Calculated properties

Within DFT (r2SCAN), Zn3TaNb2F18 (zinc tantalum niobium fluoride) (space group #71) (remark: doubtful: the average over energy may be far from the value at the Fermi level itself, and can even change the other way) is found to have an electronic DOS in a window of about ±0.4 eV centered on the Fermi energy of 1.016 states/eV per atom.

Ni3InSnSe2 (nickel indium tin selenide) (space group #166) was studied in hybrid DFT (HSE06), where its electronic DOS in a window of about ±0.4 eV centered on the Fermi energy equals 0.303 states/eV per atom.

La_Cu[0] in La4CuZn intermetallic (space group #123) (24-atom host supercell) was studied in DFT (r2SCAN), where its electronic DOS in a window of about ±0.4 eV centered on the Fermi energy equals 1.124 states/eV per atom.

Ta substituting for W in WRh6Sn (space group P4/mmm) (1 in 4) was studied in DFT-PBEsol, where its electronic DOS in a window of about ±0.4 eV centered on the Fermi energy equals 0.711 states/eV per atom.

LaYGaAl (space group F-43m) was studied in DFT-PBEsol, where its electronic DOS in a window of about ±0.4 eV centered on the Fermi energy equals 0.504 states/eV per atom.

Within HSE06+D3(BJ), Te_Hf[0] in Hf1 Se3 Te1 Ti1 (space group #11) (24-atom host supercell) is found to have an electronic DOS in a window of about ±0.4 eV centered on the Fermi energy of 0.192 states/eV per atom.

Within DFT-PBEsol, Zn_Co (4-fold site) in YCo2P2 (yttrium cobalt phosphide) (space group #129) (on 1 of 16 sublattice sites) is found to have an electronic DOS in a window of about ±0.4 eV centered on the Fermi energy of 0.500 states/eV per atom, a spin polarisation near the Fermi level of 1.43 % and a maximum spin magnetic moment on a single atom of 0.483 Bohr magnetons.

Ga_Si (4-fold site) in La2AuCu4Si3 (lanthanum gold copper silicide) (space group #21) (on 1 of 9 sublattice sites) was studied in hybrid DFT (HSE06), where its electronic DOS in a window of about ±0.4 eV centered on the Fermi energy equals 0.336 states/eV per atom.

Within r2SCAN+rVV10, Ni_Pt (4-fold site) in Ba2Pt3CuGe4 (barium platinum copper germanide) (space group #21) (on 1 of 9 sublattice sites) is found to have an electronic DOS in a window of about ±0.4 eV centered on the Fermi energy of 0.482 states/eV per atom.

V_Nb[0] (next to 8 Nb) in TiTa2Nb5 intermetallic (space group #139) (32-atom host supercell) was studied in hybrid DFT (HSE06), where its electronic DOS in a window of about ±0.4 eV centered on the Fermi energy equals 1.194 states/eV per atom.

C2 Ge2 Si3 Sn1 (space group #6) was studied in hybrid DFT (HSE06) (remark: doubtful), where its electronic DOS in a window of about ±0.4 eV centered on the Fermi energy equals 0.224 states/eV per atom.

ordered Sr0.5Ca0.5Bi3 (space group #123) was studied in hybrid DFT (HSE06) (remark: doubtful), where its electronic DOS in a window of about ±0.4 eV centered on the Fermi energy equals 0.471 states/eV per atom.

Within TASK, Ca substituting for Sn in NiAs-type IrSn (space group P63/mmc) (4.17% Ca) is found to have an electronic DOS in a window of about ±0.4 eV centered on the Fermi energy of 0.386 states/eV per atom.

Within DFT-PBEsol, Cd_Pd (site 1 of 3) in Sr2Pd4ZnP3 (strontium palladium zinc phosphide) (space group #115) (on 1 of 16 sublattice sites) is found to have an electronic DOS in a window of about ±0.4 eV centered on the Fermi energy of 0.449 states/eV per atom.

Within MVS, Pt_i[0] in Mg2Pt6B (magnesium platinum boride) (space group #123) (36-atom host supercell) is found to have an electronic DOS in a window of about ±0.4 eV centered on the Fermi energy of 0.414 states/eV per atom.

Within vdW-DF3-opt1, Pt_Ni in ZrNi4Cu intermetallic (space group #216) (on 1 of 16 sublattice sites) is found to have an electronic DOS in a window of about ±0.4 eV centered on the Fermi energy of 0.685 states/eV per atom.

Ga substituting for In in Mg7In (space group Fm-3m) (1 in 8) was studied in DFT-PBEsol (remark: doubtful), where its electronic DOS in a window of about ±0.4 eV centered on the Fermi energy equals 0.414 states/eV per atom.

Within hybrid DFT (HSE06), Sb_Si in C1 Ge8 Si1 (space group #44) (on 1 of 5 sublattice sites) is found to have an electronic DOS in a window of about ±0.4 eV centered on the Fermi energy of 0.098 states/eV per atom.

Within BEEF-vdW, Ba2Pd3AgIn4 intermetallic (space group #21) is found to have an electronic DOS in a window of about ±0.4 eV centered on the Fermi energy of 0.600 states/eV per atom.

Within DFT (r2SCAN), Mg_Au[0] in MgScAu2 intermetallic (space group #225) (64-atom host supercell) is found to have an electronic DOS in a window of about ±0.4 eV centered on the Fermi energy of 0.497 states/eV per atom.

Within DFT (r2SCAN), Sb substituting for Cu in Cu (space group Fm-3m) (1 in 27) (remark: doubtful) is found to have an electronic DOS in a window of about ±0.4 eV centered on the Fermi energy of 0.313 states/eV per atom.

Within r2SCAN-L, a neutral Mo-on-Zr antisite in Zr2MoRh (space group Fm-3m) (32-atom cell) (remark: doubtful) is found to have an electronic DOS in a window of about ±0.4 eV centered on the Fermi energy of 0.723 states/eV per atom.

AuCu2 intermetallic (space group #194) was studied in vdW-DF3-opt1, where its electronic DOS in a window of about ±0.4 eV centered on the Fermi energy equals 0.316 states/eV per atom.

Fe_Ir (13-fold site) in Ti2Ir6B (titanium iridium boride) (space group #123) (on 1 of 24 sublattice sites) was studied in DFT (r2SCAN), where its electronic DOS in a window of about ±0.4 eV centered on the Fermi energy equals 0.358 states/eV per atom, its spin polarisation near the Fermi level equals -1.41 %, its total magnetic moment per cell equals 1.438 Bohr magnetons and its maximum spin magnetic moment on a single atom equals 2.142 Bohr magnetons.

Within HISS, Pt_Ag (site 2 of 3) in Ag5Cu4 intermetallic (space group #12) (on 1 of 20 sublattice sites) is found to have an electronic DOS in a window of about ±0.4 eV centered on the Fermi energy of 0.236 states/eV per atom.

Within DFT-PBEsol, Zn_Ga in Ca4Ag2InGa intermetallic (space group #166) (on 1 of 4 sublattice sites) is found to have an electronic DOS in a window of about ±0.4 eV centered on the Fermi energy of 0.632 states/eV per atom.

CoNi3Si8 (cobalt nickel silicide) (space group #65) was studied in DFT (r2SCAN), where its electronic DOS in a window of about ±0.4 eV centered on the Fermi energy equals 0.175 states/eV per atom.

Within r2SCAN+SOC, L1₂-ordered Pt3Ag is found to have an electronic DOS in a window of about ±0.4 eV centered on the Fermi energy of 0.851 states/eV per atom.

PdNiAuIn2 (space group P3m1) was studied in DFT-PBEsol, where its electronic DOS in a window of about ±0.4 eV centered on the Fermi energy equals 0.470 states/eV per atom.

Ga substituting for Hg in HgGeTe (space group P3m1) (16.7% Ga) was studied in hybrid DFT (HSE06), where its electronic DOS in a window of about ±0.4 eV centered on the Fermi energy equals 0.276 states/eV per atom.

C_N (site 3 of 3) in HfTa5N6 (hafnium tantalum nitride) (space group #164) (on 1 of 24 sublattice sites) was studied in hybrid DFT (HSE06), where its electronic DOS in a window of about ±0.4 eV centered on the Fermi energy equals 0.239 states/eV per atom.

V_Sr[0] in SrTa3O6 (strontium tantalum oxide) (space group #160) (50-atom host supercell) was studied in r2SCAN+SOC, where its electronic DOS in a window of about ±0.4 eV centered on the Fermi energy equals 0.384 states/eV per atom.